{"compound": "SrAl2SiSn", "space_group": "P3m1", "method": "r2SCAN+SOC", "near-Fermi-level density of states (DOS, window half-width ≈ 0.2 eV) [states/eV per atom]": 0.163}